First-principles data

When an O atom (bonded to 2 Ga and 1 Zn at 1.83 to 2.07 Å) in amorphous InGaZnO4 of low density (4.75 g/cm³) (defect-free, quenched sample 5) is calculated with r2SCAN with semicore states (remark: such values missed their lab check; a learned potential made the glass; the sign means little, as η is near 1), the C_Q(¹⁷O) is -5.23 MHz.